HgCd$_4$MgSe$_3$S$_3$ (space group Cm) by r2SCAN → average bond length from Se to its 4 closest atoms 2.634 angstrom, average bond length from S to its 4 closest atoms 2.553 angstrom